We ran r²SCAN on a dilute Sr solute in Hf2Nb2Rh (space group I4/mmm) and found that its heat of solution of Sr is 2.92 eV, its heat of solution of Sr at saturation is 2.92 eV and its change of volume by one atom of Sr is 11.1 Å³.

We ran r²SCAN on a dilute Sr solute in YZr2N3 (space group I4/mmm) and found that its heat of solution of Sr is -0.49 eV, its heat of solution of Sr at saturation is 0.44 eV and its change of volume by one atom of Sr is 9.3 Å³.

When a dilute Sr solute in trigonal C2Hf3N (space group P-3m1) is calculated with r²SCAN, the heat of solution of Sr is 1.98 eV, the heat of solution of Sr at saturation is 2.64 eV and the change of volume by one atom of Sr is 9.9 Å³.